Simulation summary

K₃TaSb₂O₉ (Cmmm) by DFT-PBE (remark: doubtful) -> hole effective mass mh* harmonically averaged over directions 1.256 m₀